Calculated properties

When SiCl* dissociation to Cl* and Si* on the Si-terminated (112) surface of tetragonal MoSi2 is calculated with harmonic transition-state theory on rev-vdW-DF2 (remark: this method missed its lab check on barriers; the surface itself rearranges; the saddle has no imaginary mode on a rigid slab; the saddle is mainly another motion than the bond's breaking), the log10 of the forward rate constant in s⁻¹ (200 °C) is 9.5, the log10 of the forward rate constant in s⁻¹ (300 °C) is 10.1 and the log10 of the forward rate constant in s⁻¹ (400 °C) is 10.4. We ran r2SCAN on a free-standing 4.98 nm thick (111) film of Ag in Fm-3m (thickness 21 ML, temperature 300 K, current direction [10-1]) (remark: not checked against measurements) and found that its ballistic conductance per width (Fermi level shifted by -0.2 eV) is 56.3 G₀/nm, its ballistic conductance per width (Fermi level shifted by -0.1 eV) is 56.6 G₀/nm, its ballistic conductance per width (Fermi level shifted by +0.1 eV) is 57.7 G₀/nm and its ballistic conductance per width (Fermi level shifted by +0.2 eV) is 58.1 G₀/nm. We ran PBE0-D3(BJ)//ωB97X-D3(BJ) on the gas-phase dissociation AlMe(nPr) → AlMe + nPr (remark: not checked against measurements) and found that its bond dissociation energy at 0 K is 1.73 eV. We ran r2SCAN on a free-standing 0.99 nm diameter [10-10] nanowire of TaN in P-6m2 (36 atoms per unit cell, composition Ta18N18, T = 300 K, transport along the wire axis) (remark: not checked against measurements; magnetic here, unlike the bulk, perhaps spuriously) and found that its ballistic conductance is 1.53 G₀, its ballistic conductance per cross-sectional area is 0.155 ×10¹⁵ S/m², its ratio to the bulk's ballistic conductance per area is 4.33, its ratio to the bulk's conductivity (at the same constant relaxation time) is 2.21 and its share of the ballistic conductance in the better-conducting spin channel is 63 %. When vacancy-mediated platinum diffusion on the copper sublattice in Cu (path: the lowest for long-range travel) is calculated with RPBE (remark: the same calculation in PBEsol missed its lab check), the lowest principal value of the saddle's elastic dipole less the ground state's orientation average (positive if it expands the crystal) is -2.6 eV, the middle principal value of the saddle's elastic dipole less the ground state's orientation average (positive if it expands the crystal) is -0.2 eV and the highest principal value of the saddle's elastic dipole less the ground state's orientation average (positive if it expands the crystal) is 5.3 eV. We ran PBEsol + Kubo-Greenwood on randomly placed Ir vacancies in IrAl in Pm-3m (11.8 per 100 lattice sites, or 24% of the Ir sites, atoms at rest, averaged over directions) (remark: not checked against measurements; spin-orbit coupling, which is left out, would probably raise it) and found that its residual resistivity is 131 μΩ cm and its residual resistivity per defect concentration is 11 μΩ cm per % of sites. We ran HSE06 on r²SCAN+rVV10 geometries on Ga0.75Sc0.25N (zinc blende, compensating vacancies: 4.17% of cation sites, 4.17% of N sites) (0 GPa, Ga34Sc12N46 quasirandom supercell, single configuration) (remark: this method missed its lab check) and found that its theoretical band gap (counting any defect levels) is 1.9 eV. When an N atom (in C7H13N2Zr; bonded to 2 C and Zr) of the adsorbed product of the step O-Zr(C5H5)(NMe2)2* + NH3 → O-Zr(C5H5)(NH2)(NMe2)* + HNMe2 (earlier: ZrCp(NMe2)3 binds at O-H and loses NMe2 as HNMe2) on (101)-oriented α-cristobalite SiO2 with a single-silanol surface concentration of 4.9 × 10¹⁴ cm⁻² (surface coverage 0.61 nm⁻²) is calculated with PBEsol ΔSCF on r²SCAN+rVV10 geometries (remark: not checked against measurements; the product may have lower forms), the core-level N 1s binding-energy shift (relative to N bonded to 2 C and Zr in gaseous ZrCp(NMe2)3) is 0.52 eV. We ran r2SCAN on an H atom (neighbours Ga at 1.65 Å (which has 4 O), Zn at 1.72 Å (3 O); nearest O at 2.76 and 2.77 Å) at an O vacancy holding one H (charge -1; as H on metal; the missing O was bonded to 1 In, 1 Ga and 1 Zn; nearest metals Ga at 1.7 Å, Zn at 1.9 Å, Zn at 2.9 Å, In at 3.2 Å and In at 3.6 Å) in low-density amorphous InGaZnO4 (5.24 g/cm³) (remark: such values missed their lab check, which had only other elements; a learned potential made the glass; it may ionize in a larger cell; metals trap two of the electrons, and in HSE06 such forms are almost never as stable as charge +1) and found that its quadrupole coupling C_Q of ²H is 0.084 MHz and its field-gradient asymmetry η is 0.11. We ran ωB97M-V/SMD//B3LYP-D4 with no outer waters on aqueous [Zn(NCS)(H2O)5]⁺ (octahedral, singlet, ligand bound by 1 N; ligand, in any protonation state: thiocyanate) and found that its Wiberg bond order from Zn to the ligand's N is 0.20, its lowest Wiberg bond order from Zn to water is 0.10 and its highest Wiberg bond order from Zn to water is 0.11. When gaseous Mo(NtBu)Cl (name: (tert-butylimido)chloromolybdenum) is calculated with ωB97M-V without VV10//ωB97X-D3(BJ) (remark: not checked against measurements), the mean static electronic polarizability is 18.3 Å³. We ran HSE06 (partly with r²SCAN force constants) + T-matrix and Boltzmann transport on Mg_i in BN in F-43m (1×10²⁰ cm⁻³ of defects in the +2 charge state, neglecting phonon-carrier scattering) (remark: the same calculation in r2SCAN missed its lab check on dopants that give free carriers; the defect's scattering is probably a little low; from a small supercell, whose images affect the defect strongly) and found that its mean phonon-defect scattering rate (3 THz) is 0.80 ns⁻¹, its mean phonon-defect scattering rate (4 THz) is 2.9 ns⁻¹, its mean phonon-defect scattering rate (6 THz) is 24 ns⁻¹, its mean phonon-defect scattering rate (8 THz) is 180 ns⁻¹, its mean phonon-defect scattering rate (12 THz) is 290 ns⁻¹ and its mean phonon-defect scattering rate (16 THz) is 170 ns⁻¹. We ran ωB97M-V//ωB97X-D3(BJ) on the gas-phase dissociative ionization e⁻ + HNEtMe → CH2NHMe⁺ + CH3 + 2 e⁻ (parent molecule: ethylmethylamine) and found that its thermochemical threshold energy at 0 K is 9.25 eV. When gas-phase H2O activation by Ir(CH2CHCH2)(CO)3 through oxidative addition to yield IrH(CH2CHCH2)(OH)(CO)3 is calculated with ωB97X-D3(BJ), the Hirshfeld charge on the Ir in the product is 0.17 e. We ran r²SCAN on HSE06 geometries on Cu on Zn's site next to N on O's site in wurtzite ZnO in P63mc (charge +2, spin 1, about Cs symmetry, nucleus: Zn with 4 O at 1.92 to 2.11 Å, 2.72 Å from the atom with the most spin, mean of 2 alike) (remark: the isotropic part lacks core polarization) and found that its isotropic ⁶⁷Zn hyperfine coupling a is 2.73 MHz and its axial ⁶⁷Zn hyperfine coupling b (A∥ = a + 2b) is 0.73 MHz. When HCOO on Mo(111) (cell cross-section 1.2 nm^2) is calculated with rev-vdW-DF2 (remark: lies above a mixture of thinner and denser layers in rev-vdW-DF2), the work function (10.0 per nm²) is 5.44 eV and the mean Bader charge per adsorbate (10.0 per nm²) is -0.77 e.